DFT results

Ge3IrLa (I4mm); DFT (r2SCAN); shear modulus of elasticity 55.1 GPa; E-modulus 142 GPa
FeGe2Pt (Pmn21); DFT (r2SCAN); volume 15.4 Å3/atom